Computed values

[transition-state theory on r2SCAN+rVV10] single Ir adatom on Pt_1ML/Ir(111) (pseudomorphic) (remark: not checked against measurements; functionals disagree on its spin; the added element's arrangement is assumed): surface-diffusion hop rate per path, lowest-barrier direction, 25 °C = 1.2e+09 s⁻¹, surface-diffusion hop rate per path, lowest-barrier direction, 100 °C = 5.3e+09 s⁻¹, surface-diffusion hop rate per path, lowest-barrier direction, 250 °C = 2.8e+10 s⁻¹, surface-diffusion hop rate per path, lowest-barrier direction, 400 °C = 7.1e+10 s⁻¹
[r2SCAN] amorphous In-Ga oxide (In:Ga = 1:1), O atom (bonded to 2 In and 1 Ga at 1.83 to 2.09 Å), defect-free, quenched sample 1 (remark: such values missed their lab check; a learned potential made the glass): C_Q(¹⁷O) = 4.89 MHz, EFG tensor asymmetry = 0.41
[rev-vdW-DF2//r2SCAN+rVV10] NH2/NH-terminated amorphous Si3N4 (4.3 NH2/nm², 4.3 NH/nm²), inhibitor layer of acetic acid (bound by AcOH + NH2* → C2H3O2* + NH3), 1.16 nm² of surface per supercell (remark: r2SCAN+rVV10 missed its lab check on layers' densities and losses; one patch of a glass that a learned potential made; the slab has a lower form): saturation coverage, until sites run out or further molecules gain over 0.6 eV less than the first = 4.3 molecules per nm²
[PBEsol ΔSCF on r2SCAN+rVV10 geometries] α-cristobalite SiO2(101) with 4.9 single silanols per nm², Hf atom (in HfI3; bonded to 3 I, and to 2 O of the surface) of the adsorbed product of the step O-H* + HfI4 → O-HfI3* + HI, coverage 0.61 per nm² (remark: not checked against measurements; the product may have lower forms; less sure for a transition metal in a compound): EB(Hf 4f7/2) − EB(Hf 4f7/2 of Hf bonded to 4 I in gas-phase HfI4) = -0.49 eV
[PBE0-D3(BJ)//ωB97X-D3(BJ)] the gas-phase dissociation Ru(allyl)2(CO) → Ru(allyl)(CO) + allyl (remark: not checked against measurements): dissociation energy at 0 K = 2.78 eV
[HSE06 on r2SCAN geometries] a-InGaZnO4 at a low density of 4.75 g/cm³, O atom (bonded to 2 Ga and 1 Zn; 3.94 Å from the defect) at interstitial H (charge -1; as a hydroxyl; nearest metals Zn at 2.6 Å, In at 2.8 Å, In at 2.8 Å, Zn at 2.9 Å and Zn at 3.1 Å) (remark: such values missed their lab check; a learned potential made the glass; it may ionize in a larger cell; metals trap two of the electrons, and in HSE06 such forms are almost never as stable as charge +1): C_Q(¹⁷O) = 5.87 MHz
[r2SCAN] p(2×2)-reconstructed Si(100) slab (initially adsorbate-free, tilted dimers) with HF added at an areal density of 3.4 nm⁻², recoil ejection of F from the surface, F recoil perpendicular to and away from the surface, outermost site, 1 F–Si surface bond, cell area 1.18 nm², 0 K: F–Si distance (bond to the surface, before recoil) = 1.62 angstrom, q_Bader of the kicked F (before the kick) = -0.86 e
[PBEsol] wurtzite GaN co-doped with Zn (12.5% of cation sites) and Zr (12.5% of cation sites), σ = 0, monodomain, single SQS configuration, Ga36Zn6Zr6N48 (remark: not checked against measurements): stiffness tensor element c11 = 293 GPa, stiffness tensor element c12 = 132 GPa, stiffness tensor element c13 = 110 GPa, stiffness tensor element c33 = 266 GPa, stiffness tensor element c44 = 75 GPa
[HSE06] wurtzite ZnO with Cd on 8.33% of the cation sites, stress-free, one quasi-random Zn44Cd4O48 cell (remark: this method missed its lab check): calculated energy band gap (counting any defect levels) = 2.33 eV
[HSE06] Mo interstitial within a freestanding 2H-MoSe2 monolayer (remark: such values missed their lab check): (+1/+2) charge transition level above the VBM = -0.07 eV, (+1/+2) charge transition level below the CBM = 2.04 eV, defect level ε(+2/+1) with respect to the vacuum level = -5.79 eV
[r2SCAN+rVV10] Sc-substituted wurtzite GaN (16.7% cation-site substitution), uniform switching path through layered-hexagonal, (0001) film, ε_biax = -2%, one quasirandom Ga40Sc8N48 cell: transition-state cell volume normalised by the number of cation sites = 23.10 Å³, c/a ratio at the saddle point = 1.674, calculated energy band gap (at the transition state) = 2.62 eV
[HSE06 (partly with r2SCAN force constants) + T-matrix and Boltzmann transport] 4H-carborundum, boron dopant on a carbon site, 4H polytype, quasi-cubic C site, q = 0, spin moment 1 μB, isotropic average (remark: the same calculation in r2SCAN missed its lab check; leaves out scattering by the defect's spin or reorientation; rough, as it's largely extrapolated to long waves; rough, as its electronic state depends on the k-points; the force constants are rough): κ_lat(300 K) at a defect concentration of 1×10²¹ cm⁻³ = 62.4 W/(m·K)
[PBEsol ΔSCF on HSE06 geometries] polar-oriented Al0.25Ga0.75N with Si3N4 overlayers, N atom (bonded to 3 Si at 1.73 to 1.86 Å; 3.0 Å from the defect's centre; 3.9 Å into the amorphous Si3N4 from the interface at the N face (000-1) of Al0.25Ga0.75N) at an N vacancy (charge +2; spin moment 1 μB; 1.8 Å into the amorphous Si3N4 from the interface at the N face (000-1) of Al0.25Ga0.75N) in a stack (remark: atoms' shifts narrowly missed their lab check; one small model of the interface; the mean of any spin-split line; includes this model's interface dipole): N 1s XPS chemical shift relative to the average binding energy inside defect-free Al0.25Ga0.75N = 1.14 eV
[r2SCAN+rVV10] rutile-type TiO2 with 1 La on the Ti sublattice and 1 F on the O sublattice per 8-formula-unit cell, stress-free P1 cell, most stable atomic arrangement found, axes from the ideal rutile unit cell (a ≤ b) (remark: not checked against measurements; the rutile cell is partly reconstructed; the cell is polar, so this may be a frozen ferroelectric's response; undoped rutile TiO2 comes out much too soft; includes local shifts around the defects): ionic polarization calculated from formal charges = 4.3 μC cm⁻²
[r2SCAN] P42/nmc tetragonal ZrO2, Cd on 3.12% of cation sites, compensating O vacancies on 1.56% of O sites, no applied stress, one SQS realization with cell contents Zr31CdO63 (remark: not checked against measurements): short lattice constant of the pseudocubic cell = 5.100 angstrom, bpc (apc ≤ bpc ≤ cpc) = 5.100 angstrom, longest pseudocubic lattice parameter = 5.219 angstrom
[r2SCAN on r2SCAN+rVV10 geometries] bare α-Al2O3(0001), C atom (bonded to 3 H and C; 2.9 Å above the adsorbate-free surface's top heavy atom) of intact adsorbed AlEt3, coverage 0.73 per nm² (remark: at best metastable, as a reacted form is lower): Bader charge on C in the ground state = -0.03 e, Bader atomic charge q(C) in the core-hole final state, hole charge counted = -1.10 e, screening electrons gained by the adsorbate with the core hole (Bader count, which overstates charge transfer) = 0.10
[optB88-vdW//rev-vdW-DF2] H2O* dissociation into OH* and H* on the Si-terminated (112) surface of tetragonal MoSi2 with 14.5 preadsorbed O atoms per nm², slab area 1.24 × 10⁻¹⁴ cm² per cell (remark: the same calculation in rev-vdW-DF2 missed its lab check on clean surfaces' barriers; the surface itself rearranges; the layer has a lower arrangement that the search missed; the barrier may be too high, as the path starts above the reactants' lowest state; the layer rearranges into a higher form than its reference, and a lower one may exist; may include a further rebuilding of the surface): activation energy from the adsorbed reactant = 1.50 eV
[ωB97M-V//ωB97X-D3(BJ)] gaseous AlCl(PH3), name: chloro(phosphine)aluminium: Al 3p AO contribution to the excess-electron MO (optimized anion) = 64 %, H 1s AO contribution to the excess-electron MO (optimized anion) = 14 %, P 3p AO contribution to the excess-electron MO (optimized anion) = 11 %, added-electron orbital character not attributable to occupied free-atom shells (geometry-optimized anion) = 8 %, RMS radius of the excess-electron orbital in the relaxed anion = 2.5 angstrom
[r2SCAN+rVV10] bare Ru(0001), reaction Ru(EtCp)(NC4H4) → C11H12NRu* + H* (by C-H scission; Ru(EtCp)(NC4H4) = (ethylcyclopentadienyl)(pyrrolyl)ruthenium) at a full inhibitor layer of acetic acid (bound by AcOH → C2H3O2* + ½ H2; 7.6 per nm²), less one molecule per cell,, 1.57 nm² cell: transition-state C–H distance (reacting atoms) = 1.58 angstrom, transition-state H–Ru distance (reacting atoms) = 3.07 angstrom, transition-state C–Ru distance (reacting atoms) = 2.14 angstrom
[transition-state theory on r2SCAN+rVV10 (no better than guessing on published processes)] adsorbate-free C54-TiSi2(001) with respect to amorphous HfO2 with 6.7 surface OH groups/nm², initial uptake of MoO2Cl2 after the inhibitor (dimethylamino)trimethylsilane (100 Pa; a layer with a one-molecule gap in each cell wherever it stays), precursor pressure at the surface 10 Pa (remark: this method missed its lab check on sticking probabilities; first steps on ideal surfaces, not a film's selectivity; one patch of a glass that a learned potential made; the slab has a lower form; this approach missed its lab check on selectivity): log10(rate on TiSi2(001) / rate on HfO2) at 250 °C = 0.0
[B3LYP-D4/C-PCM with no outer waters] [Pb(C5H7O2)(H2O)3]+ in water, roughly square pyramidal, singlet, ligand bound by 2 carbonyl O; ligand, in any protonation state: acetylacetonate: maximum harmonic vibrational wavenumber = 3831 cm^-1
[HISS] O vacancy near the interface of HfO2/SiO2 on the Si(001) substrate, 2.6 Å into the amorphous SiO2 from interface 4, the lower (001) face of Si against SiO2, at a site bonded to 2 Si, Fermi level at the VBM of Si, against O2 molecules (remark: one site in one model; includes a wider rearrangement of the stack; not converged with the cell's size; not checked against measurements): E_f (q = 0) = 5.84 eV
[r2SCAN+rVV10] gaseous N,N'-dimethylacetamidine (HMe-amd), C atom (bonded to 2 N and C), free molecule: distance from C to its nearest bonded N neighbour = 1.28 angstrom, longest C-N bond distance = 1.37 angstrom, length of the C–C bond = 1.50 angstrom
[optB88-vdW//rev-vdW-DF2] reaction Mo(Cp)* + O* → Mo(cyclo[CCHCHCHCH])* + OH* on Mo(321) (remark: the same calculation in rev-vdW-DF2 missed its lab check): activation energy Ea (reference: reactants adsorbed separately) = 1.25 eV
[PBEsol] Al6Re (space group Cmcm), antisite mixing between the sublattices, chemical long-range order 0.00 on a scale from 0 for random to 1 for ordered (remark: the perfect host distorts too; the lattice partly rebuilt itself on relaxing; a cell changed shape, which a film might not allow; not fully relaxed): RMS atomic displacement from lattice sites = 0.88 angstrom, largest principal strain against the perfect crystal at equal volume (in any cell, uncertain by up to 2 points) = 4.7 %
[HSE06 on r2SCAN geometries] amorphous indium gallium zinc oxide with an atomic ratio of In:Ga:Zn = 5:1:3, metal with a share of the trapped electrons at interstitial H (charge -1; with two electrons trapped on metals) (remark: such values missed their lab check, which had only other elements; a learned potential made the glass; most sites may ionize in a larger cell; some sites aren't minima in HSE06; most sites include a lasting rearrangement of the glass; most sites are probably less stable than at charge +1): absolute value of C_Q(¹¹⁵In), averaged over 21 In-occupied sites = 256 MHz, ¹¹⁵In nuclear quadrupole coupling constant C_Q (absolute value, minimum over 21 indium sites) = 132 MHz, highest absolute value of C_Q(¹¹⁵In) across 21 sites occupied by indium = 453 MHz, variability (1 SD) in the magnitude of the ¹¹⁵In QCC (C_Q) across 21 In-occupied sites = 78 MHz, mean abs(C_Q) of ¹¹⁵In bonded to 3 O (4 sites) = 341 MHz, mean abs(C_Q) of ¹¹⁵In bonded to 4 O (12 sites) = 242 MHz
[r2SCAN+rVV10] P42/nmc tetragonal ZrO2, Fe on 18.8% of cation sites, compensating O vacancies on 4.69% of O sites, no applied stress, one SQS realization with cell contents Zr26Fe6O61 (remark: not checked against measurements; the tetragonal cell is distorted, and is tetragonal only on average): B_VRH = 190 GPa, polycrystalline shear modulus in the Hill approximation = 69 GPa
[RPBE] alpha-elemental iron, substitutional antimony atom: solute local moment = 0.0 Bohr magnetons, defect-induced magnetic moment change ΔM = -1.6 Bohr magnetons
[r2SCAN-D4//PBE0-D3(BJ)] gas-phase reaction ZnH2 + NH3 → ZnH(NH2) + H2 (remark: not checked against measurements; the barrier from the reactants' complex may be much higher): one-step activation enthalpy at 298 K relative to the separated reactants = 82.7 kJ mol⁻¹
[optB88-vdW//rev-vdW-DF2] SiH3SiHSiH3 on Si-terminated C54 TiSi2(111) with a preadsorbed bromine density of 8.8 × 10¹⁴ atoms/cm², slab area 1.36 × 10⁻¹⁴ cm² per cell (remark: the same calculation in rev-vdW-DF2 missed its lab check on clean surfaces; the surface itself rearranges; the layer rearranges into a higher form than its reference, and a lower one may exist; the layer has a lower arrangement that the search missed; the search may have missed a lower arrangement of the layer; may include a further rebuilding of the surface; the layer is metastable): formation energy (reference species: SiH4(g), H2(g)) = -0.04 eV, E_ads − E_ads(clean surface), positive if weaker = 0.66 eV
[PBE0-D3(BJ)/SMD//B3LYP-D4 with no outer waters] aqueous conversion of [VO2(C2O4)(H2O)]⁻ (distorted trigonal bipyramidal, singlet, ligand bound by 2 carboxyl O) to [VO(C2O4)(OH)2(H2O)]⁻ (octahedral, singlet, ligand bound by 2 carboxyl O), balanced by liquid water; ligand, in any protonation state: oxalate (remark: not checked against measurements): standard free energy change ΔG° at 25 °C = 11.1 kJ mol⁻¹
[ωB97M-V//ωB97X-D3(BJ)] gas-phase dissociation MoCpMe(CO)⁻ → MoMe(CO) + Cp⁻ (remark: not checked against measurements): reaction energy for dissociation at 0 K = 3.29 eV